{"compound": "shorted Hf₀.₅Zr₀.₅O₂ FeCAP (Pca21 phase, (001) orientation) with RuAl(110) on both sides", "system": "8 cation planes thick, ordered alloy, CsCl-type RuAl strained to fit the film, abrupt single-domain model, polarization counted from cubic fluorite, with 1 O added for each outermost cation at its top interface, polarized toward the top interface", "method": "r²SCAN+rVV10", "remark": "not checked against measurements", "out-of-plane polarization change ΔPz from cubic fluorite to the film-center structure at zero field [μC/cm2]": 53.7, "dielectric displacement at the film centre [μC/cm2]": 53.5, "out-of-plane lattice strain in the center of the film relative to bulk under the same in-plane strain [%]": 0.0, "mean out-of-plane polar shift between the cation and anion sublattices in the bulk [Å]": 0.29}
{"compound": "m-HfO₂", "system": "La(Hf)-W(Hf) associate, charge -1, spin 1, about C1 symmetry, nucleus: O with 1 W at 2.00 Å, 1 Hf at 2.03 Å and 1 La at 2.41 Å, 2.0 Å from the atom with the most spin", "method": "DFT-HSE06", "isotropic hyperfine interaction with the oxygen-17 nucleus [MHz]": 0.24, "uniaxial hyperfine constant b of the oxygen-17 nucleus (A∥ = a + 2b) [MHz]": -2.62, "nuclear quadrupole coupling constant of ¹⁷O [MHz]": -3.09, "η_EFG": 0.49, "spin-up minus spin-down electron count in the atom's Voronoi cell [electrons]": 0.065, "p-orbital spin population in the atom's PAW sphere [electrons]": 0.017}
{"compound": "a-In-Ga-O (cation ratio In:Ga = 2:1)", "system": "O atom (of a hydroxyl; neighbours In at 2.12 Å (which has 6 O), Ga at 2.17 Å (6 O), In at 2.52 Å (4 O); H at 0.972 Å; 0.97 Å from the defect) at interstitial H (charge -1; as a hydroxyl; nearest metals In at 2.5 Å, Ga at 2.7 Å, In at 2.8 Å, In at 2.8 Å and Ga at 2.9 Å)", "method": "LAK ΔSCF on r²SCAN geometries", "remark": "a learned potential made the glass; it may ionize in a larger cell; metals trap two of the electrons, and in HSE06 such forms are almost never as stable as charge +1; includes a lasting rearrangement of the glass; without the cell's charged background, about 0.2 eV higher per unit of positive charge", "XPS chemical shift ΔEb of the O 1s level relative to its mean in the defect-free film [eV]": 1.36}
{"compound": "SiCl₄ adsorbed on the W-precovered (18.5 nm⁻²), Si-terminated (112) surface of tetragonal WSi₂", "system": "cell cross-section 1.24 nm^2", "method": "RPBE//rev-vdW-DF2", "remark": "the same calculation in rev-vdW-DF2 missed its lab check on clean surfaces; an adsorbed state may be short-lived; it may split as it lands; the layer is metastable", "ΔE_ads (negative for stable adsorption) [eV]": -0.41}
{"compound": "zircon (ZrSiO₄)", "system": "point defect Y(Zr), charge 0, spin 1/2, about C1 symmetry, nucleus: Si with 4 O at 1.60 to 1.66 Å, 1.66 Å from the atom with the most spin", "method": "DFT-HSE06", "remark": "the defect's images may have set the spin's place; the isotropic part lacks core polarization", "²⁹Si a_iso [MHz]": 23.6, "anisotropic ²⁹Si hyperfine constant b (A∥ = a + 2b) [MHz]": -0.86}
{"compound": "amorphous SiBCN with 8% H (modelled as Si28B24N54C8H10)", "system": "reaction Si-N + CH3OH → Si-OCH3 + H-N of one molecule with one Si-N bond, at one 1.75 Å bond picked as typical, with the attacked Si bonded to 4 N, and the leaving N to 3 Si at angles of 99° and 125° to the bond", "method": "PBE0-D3(BJ) on r²SCAN+rVV10 geometries", "remark": "the same calculation in r2SCAN+rVV10 missed its lab check on reaction energies; the glass is a bond-switching model; other bonds change too; this glass's gap and easiest reactions may be those of defects; the attacked bond doesn't fully break", "net reaction energy E_rxn (reference: molecule in vacuum and empty glass matrix, negative values favorable) [eV]": 2.61}
{"compound": "theta-Al2O3", "space_group": "C2/m", "system": "Mg on Al's site next to a vacancy of O, charge 0, spin 1/2, on the O site with 3 Al at a mean 1.83 Å and the Al site with 6 O at a mean 1.93 Å, about C1 symmetry, nucleus: O with 4 Al at 1.78 to 1.99 Å, 1.78 Å from the atom with the most spin", "method": "DFT-HSE06", "remark": "this charge is never the stable one", "¹⁷O principal hyperfine coupling constant (smallest in magnitude) [MHz]": -14.6, "¹⁷O A-tensor eigenvalue of intermediate magnitude [MHz]": -14.7, "largest-magnitude principal value of the ¹⁷O hyperfine tensor [MHz]": -25.0, "core-polarization contribution to the ¹⁷O isotropic hyperfine coupling constant [MHz]": 2.30}
{"compound": "CH2CH2OH adsorbed on Rh(111) precovered with 1.3 hfac per nm²", "system": "1.57 nm² cell, hfac: hexafluoroacetylacetonate", "method": "r²SCAN+rVV10//rev-vdW-DF2", "remark": "the same calculation in rev-vdW-DF2 missed its lab check on clean surfaces; the slab's lower magnetic state isn't used; the clean surface's cell may differ in width", "adsorption energy relative to that on the clean surface (positive = destabilized) [eV]": -0.36}
{"compound": "amorphous Ga2O3", "system": "Ga atom (bonded to 6 O; 2.71 Å from the defect) at interstitial H (charge +1; as a hydroxyl; nearest metals Ga at 2.3 Å, Ga at 2.4 Å, Ga at 2.7 Å, Ga at 2.7 Å and Ga at 3.0 Å)", "method": "LAK on r²SCAN geometries", "remark": "such values missed their lab check; a learned potential made the glass; the sign means little, as η is near 1", "nuclear quadrupole coupling constant C_Q of ⁷¹Ga [MHz]": 12.8}
{"compound": "Ge(100) 2×1 with both atoms of every dimer bearing one H, and F in place of 0.8 H per nm²", "system": "reaction H(surface) + HF(g) → F(surface) + H2(g), 1.28 nm^2 surface supercell", "method": "RPBE//r²SCAN+rVV10", "remark": "r2SCAN+rVV10 missed its lab check on metals", "average reaction energy from zero to this coverage [eV]": -0.27}
{"compound": "amorphous indium gallium zinc oxide with an atomic ratio of In:Ga:Zn = 1:3:6", "system": "O atom (neighbours Zn at 1.85 Å (which has 3 O), In at 2.07 Å (4 O), Zn at 2.16 Å (4 O), Zn at 2.18 Å (5 O); 3.18 Å from the defect) at an O vacancy holding one H (charge 0; as H on metal; the missing O was bonded to 2 Ga and 2 Zn; nearest metals Ga at 1.8 Å, Ga at 2.1 Å, Zn at 2.5 Å, Zn at 2.9 Å and Zn at 2.9 Å)", "method": "LAK on r²SCAN geometries", "remark": "not checked against measurements; a learned potential made the glass; this form is never the stable one in HSE06", "A_iso(¹⁷O) [MHz]": -47.3, "principal ¹⁷O hyperfine coupling constant of smallest magnitude [MHz]": -32.9, "¹⁷O hyperfine coupling Ayy (intermediate-magnitude principal value) [MHz]": -33.1, "largest-magnitude principal value of the ¹⁷O hyperfine tensor [MHz]": -76.1}
{"compound": "NH₂/NH-terminated β-Si₃N₄(0001) (6.0 and 6.0 nm⁻², respectively)", "system": "etch step (*N)2(*NH)SiF + HF(g) → (*N)(*NH)SiF2 + *NH (HF breaking the Si-N back bond (to *N)), 1.50 nm^2 surface supercell", "method": "ωB97M-V//r²SCAN+rVV10", "remark": "r2SCAN+rVV10 missed its lab check on barriers", "barrier height measured from the adsorbed state [eV]": 1.26, "ETS − E_separated reactants [eV]": 0.60, "backward reaction barrier [eV]": 0.51}
{"compound": "amorphous indium gallium zinc oxide with an atomic ratio of In:Ga:Zn = 3:1:2", "system": "O atom (bonded to 1 In, 1 Ga and 1 Zn; 3.61 Å from the defect) at an O vacancy (charge 0; the missing O was bonded to 3 In; nearest metals In at 1.9 Å, In at 1.9 Å, In at 2.3 Å, Zn at 3.5 Å and Zn at 3.5 Å)", "method": "LAK on r²SCAN geometries", "remark": "such values missed their lab check; a learned potential made the glass", "¹⁷O quadrupolar coupling constant C_Q [MHz]": 4.90}
{"compound": "OH/H-terminated Si(100)-(2×1) (one of each per dimer, all OH on the same side of the dimer row)", "system": "reaction O-H* + Si2Cl6 → O-Si(SiCl3)Cl2* + HCl (first ligand exchange; SiCl3 = trichlorosilyl), slab area 1.18 nm² per cell", "method": "transition-state theory on RPBE//r²SCAN+rVV10", "remark": "r2SCAN+rVV10 missed its lab check on barriers; a higher saddle may lie on the way; a lower path may exist", "lg(r/s⁻¹) per vacant site for reaction from the gas phase at 100 °C and 1 Torr": -18.6, "lg(r/s⁻¹) per vacant site for reaction from the gas phase at 200 °C and 1 Torr": -14.9, "lg(r/s⁻¹) per vacant site for reaction from the gas phase at 300 °C and 1 Torr": -12.4, "lg(r/s⁻¹) per vacant site for reaction from the gas phase at 400 °C and 1 Torr": -10.7}
{"compound": "HfZrO₄", "space_group": "P1̄", "system": "point defect Cu(Hf), ordered alloy", "method": "r²SCAN with HSE06 band edges", "remark": "a further charge may be stable; this method missed its lab check", "maximum stable charge state [e]": 1}
{"compound": "uncharged 180° domain wall in an SnS-type monolayer of Sn2SeTe (Sn and Se above, Sn and Te below)", "system": "wall started between rows of atoms, periodic cell of 6 unit cells holding two walls", "method": "r²SCAN+rVV10", "remark": "not checked against measurements; the wall may be at a saddle, and functionals differ widely", "DW energy EDW (negative if the striped state is preferred) [meV/Å]": 38.69, "peak polar displacement between the walls normalised to that of the uniformly polarised layer": 0.90}
{"compound": "MoC", "space_group": "P6̄m2", "system": "vacancy-assisted Pt migration, C sublattice, paired with V_C, rich limits at the elemental references or the onset of spontaneous vacancy formation, other compounds not considered", "method": "PBEsol on r²SCAN geometries", "remark": "the same calculation in r2SCAN missed its lab check; an upper bound; diffusion in real samples may be far faster", "Q with thermal equilibrium vacancies (Mo-rich limit) [eV]": 3.79, "Q with thermal equilibrium vacancies (C-rich limit) [eV]": 4.24}
{"compound": "ZnInGaO₄", "space_group": "R3m", "system": "point defect Sn(Ga), ordered host, 1×10²⁰ defects per cm³ in charge state +1, excluding free-carrier scattering", "method": "r²SCAN + T-matrix and Boltzmann transport", "remark": "this method missed its lab check on dopants that give free carriers; the real, disordered material conducts heat much less well", "average inverse relaxation time for phonon-defect scattering at 1.5 THz (mass term only) [ns⁻¹]": 0.32}
{"compound": "single V atom on unsupported 1H-phase WSe₂ monolayer with one substitutional O at an upper-face Se site", "method": "RPBE on r²SCAN+rVV10 geometries", "remark": "the same calculation in r2SCAN+rVV10 missed its lab check; a lower state that displaces an atom of the sheet isn't counted", "binding energy at the most stable site, relative to the free atom (positive = bound) [eV]": 1.55, "ΔE at the most stable site, relative to an adatom on the defect-free sheet [eV]": -0.39}
{"compound": "anatase TiO₂", "space_group": "I4₁/amd", "system": "point defect Fe(Ti), total magnetization (μB): 4 for q = +2, 3 for q = +1", "method": "DFT-r2SCAN", "remark": "the same atoms are lower as another defect; the spin is unsure; from an extrapolated curve; such barriers missed their lab check, and real ones can be far lower", "Marcus barrier for electron capture in charge state +2 [eV]": 0.90}
{"compound": "zinc-blende GaSb", "space_group": "F4̄3m", "system": "Ga(Sb)-v(Sb) associate, most stable geometry for each charge state", "method": "DD-r²SCAN", "remark": "not checked against measurements", "lowest eigenvalue of the elastic dipole tensor in charge state 0 (positive for lattice expansion) [eV]": -16.9, "P2 (q = 0), elastic dipole tensor eigenvalue with P1 ≤ P2 ≤ P3 (positive for expansion) [eV]": -5.5, "maximum eigenvalue of the elastic dipole tensor Pij for q = 0 (positive = expansive) [eV]": -1.9}
{"compound": "Pt(CH₃)₂(CO)₂ + GeH₄ → PtH(GeH₃)(CH₃)₂(CO)₂ (gas phase, oxidative addition)", "method": "transition-state theory with Eckart tunneling on CCSD(T)//ωB97X-D3(BJ)", "remark": "the same calculation in ωB97M-V missed its lab check on rates; may be far slower at low pressure; its basis overbinds saddles with such heavy atoms, so the barrier is probably too low", "common logarithm of the high-pressure limiting rate coefficient in cm³ molecule⁻¹ s⁻¹ at 100 °C": -24.9, "common logarithm of the high-pressure limiting rate coefficient in cm³ molecule⁻¹ s⁻¹ at 200 °C": -22.5, "common logarithm of the high-pressure limiting rate coefficient in cm³ molecule⁻¹ s⁻¹ at 300 °C": -21.0, "common logarithm of the high-pressure limiting rate coefficient in cm³ molecule⁻¹ s⁻¹ at 400 °C": -19.8}
{"compound": "single-layer GaSe-structured InTe atop a polar single layer of α-In₂Se₃-structured Ga₂Se₃", "system": "√3×√3 on 2×2 cells, rotated by 30°, the polar layer strained to fit, the polar layer's dipole away from GaSe-type InTe, which lies on its sixfold side", "method": "optB86b-vdW", "remark": "not checked against measurements", "valence band offset (GaSe-type InTe's edge minus the polar layer's) [eV]": 0.346, "valence band edge of GaSe-type InTe relative to the vacuum below the polar layer [eV]": -4.512}
{"compound": "α-cristobalite SiO2(101) with 4.9 single silanols per nm²", "system": "band of the bend of OH bonded to Si (mixed with the Si-O stretch of OH bonded to Si; motion of the slab's own bonds; the lower in wavenumber of 2 such; 3 modes per cell) at the reacting site after the step Zn-O-H* + HfCl4 → Zn-O-HfCl3* + HCl (earlier: ZnMe2 binds at O-H and loses Me as CH4, then H2O replaces the grafted group's Me with OH, releasing CH4), 1.6 nm² cell", "method": "DFT-PBEsol", "remark": "such values missed their lab check in r2SCAN+rVV10; the product may have lower forms", "intensity-weighted harmonic frequency ΣI_iω_i/ΣI_i [cm⁻¹]": 890}
{"compound": "a-In-Ga-O (cation ratio In:Ga = 3:1)", "system": "O atom (bonded to 3 In and 1 Ga; 2.51 Å from the defect) at interstitial H (charge -1; as H on metal; nearest metals Ga at 1.7 Å, In at 2.0 Å, Ga at 2.6 Å, In at 3.6 Å and Ga at 3.7 Å)", "method": "HSE06 on r²SCAN geometries", "remark": "such values missed their lab check; a learned potential made the glass; usually not the lowest form at this charge", "¹⁷O quadrupolar coupling constant C_Q [MHz]": 2.46}
{"compound": "amorphous In₂O₃", "system": "O atom (bonded to 4 In at 2.07 to 2.21 Å), pristine, quenched model 6", "method": "DFT-r2SCAN", "remark": "such values missed their lab check; a learned potential made the glass", "¹⁷O quadrupolar coupling constant C_Q [MHz]": 1.07, "quadrupolar asymmetry": 0.45}
{"compound": "first reaction intermediate for F⁻(aq) cleaving the Si-Si bond of Si(OH)₃-Si(SiH₃)₃ (a silicon cluster model)", "system": "3 further explicit waters, etchant at 1 mol/L, associative path; at this point: adduct", "method": "B3LYP-D4/C-PCM", "distance between the central Si and the leaving Si [Å]": 2.361, "silicon–fluorine distance in the new bond [Å]": 1.781, "angle of the new bond relative to the bond to the leaving group [°]": 87}
{"compound": "reaction MoH2Cp2* → MoHCp2* + H* on Mo(110) precovered with 1.7 (Cp) per nm²", "system": "cell cross-section 1.75 nm^2", "method": "RPBE//rev-vdW-DF2", "change in apparent activation energy relative to the clean surface, both measured from the gas phase [eV]": 1.16}
{"compound": "amorphous GeSe", "system": "reaction Ge-Se + H2 → Ge-H + H-Se of one molecule with one Ge-Se bond, at one 2.4 Å bond picked for a low product, with the attacked Ge bonded to 4 Se, and the leaving Se to 2 Ge at an angle of 94° to the bond", "method": "r²SCAN on r²SCAN+rVV10 geometries", "remark": "the same calculation in r2SCAN+rVV10 missed its lab check on reaction energies; a learned potential made the glass", "net reaction energy E_rxn (reference: molecule in vacuum and empty glass matrix, negative values favorable) [eV]": 0.18}
{"compound": "a-In-Zn-O (cation ratio In:Zn = 1:1)", "system": "metal with a share of the trapped electrons at an O vacancy holding one H (charge -1; with two electrons trapped on metals)", "method": "LAK ΔSCF on r²SCAN geometries", "remark": "not checked against measurements; a learned potential made the glass; without the cell's charged background, about 0.2 eV higher per unit of positive charge; most sites may ionize in a larger cell; some sites aren't minima in HSE06; most sites are probably less stable than at charge +1", "mean In 3d core-level binding-energy shift over 20 In sites (relative to the In mean in the defect-free film) [eV]": -0.46, "In 3d CLS (min. of 20 In sites, site BE minus average In BE in the defect-free film) [eV]": -0.90, "In 3d core-level binding energy shift relative to the In average in the defect-free film (maximum over 20 sites where the atom is In) [eV]": -0.01, "In 3d core-level shift (CLS) averaged over the 10 sites with 4 O as bonded neighbours and referenced to the mean In binding energy in the defect-free film [eV]": -0.45, "In 3d core-level shift (CLS) averaged over the 4 sites with 5 O as bonded neighbours and referenced to the mean In binding energy in the defect-free film [eV]": -0.54}
{"compound": "Ti2AlC", "space_group": "P63/mmc", "system": "Au on Al's site", "method": "DFT-r2SCAN", "net Bader charge of gold [e]": -1.95, "Au site moment, m(Au) [Bohr magnetons]": 0, "trace of the relaxation volume tensor [Å³]": 0.9, "minimum Au-Ti distance [Å]": 2.89, "minimum Au-Al distance [Å]": 3.02}
{"compound": "polar o-ZrO₂ with 6.25% of the cations replaced by In and 1.56% of the O sites left vacant as compensation", "system": "film orientation (001), biaxial strain 0%, one Zr₃₀In₂O₆₃ SQS, switching path: uniform, polar ↔ spacer layer swap", "method": "r²SCAN+rVV10", "remark": "this method missed its lab check; real films switch at far lower fields", "intrinsic coercive field from the maximum slope of the switching path, forward [MV/cm]": 8.0, "homogeneous-switching coercive field from the path's steepest slope, backward [MV/cm]": 7.7}